We ran rMS-RPBEl on V₂Fe (I4/mmm) (remark: doubtful) and found that its magnetic moment per atom is 0.07 Bohr magnetons per atom. When NiPtTe₁₀ (C2/m) is calculated with r2SCAN, the unit-cell parameter a is 10.41 Å, the unit-cell edge length b is 8.140 Å, the c-axis lattice parameter is 9.821 Å, the crystal density is 7.172 g/cm3, the mean nearest-neighbour distance is 2.715 Å and the cell angle beta (conventional cell) is 121.7 deg. We ran SevenNet-l3i5 (machine-learned potential) on CrPt4 (I4/m) (remark: not the ground state) and found that its lowest zone-center optical phonon frequency (negative if imaginary) is 67.55 cm⁻¹. When cubic barium zirconate ((110) plane strained biaxially by -3%, remaining dimensions unchanged) is calculated with PBEsol, the electron band mass is 0.46 m0.